Crystal & Case & Functional & Remark & Mean effective co-ordination number of zinc & ⟨d_bond⟩ of Zn [Å] & Average net Bader charge per Zn atom [e] & Minimum distance between Zn and the oxygen vacancy [Å] & Mean bond-vector change far from the dopant atoms [Å] \\
\hline
anatase TiO2 (101) (bulk I41/amd, free-standing slab, 6 cation layers) & 2×1 cell, bare faces, 1 zinc in place of titanium and 1 oxygen vacancy per 39 Å² cell, dopants in the middle layers & r2SCAN+rVV10 & not checked against measurements & 4.9 & 1.987 & 1.38 & 1.99 & 0.02 \\